First-principles data

CdRb2F2Cl2 (100) surface [I4/mmm], t_film = 11.4 Å by r²SCAN+D3(BJ)-ATM => conduction band minimum below the vacuum level 2.01 eV